First-principles data

compound	theory	remark	surface reaction energy ΔE, each adsorbate in its own cell [eV]
surface reaction HCOOH(ads) + O(ads) → HCOO(ads) + OH(ads) on Ru(10-15)	r2SCAN+rVV10//rev-vdW-DF2	not checked against measurements	-0.88
*SiH2Cl → *SiH2 + *Cl over Mo(111)	optB88-vdW//rev-vdW-DF2	not checked against measurements	-0.75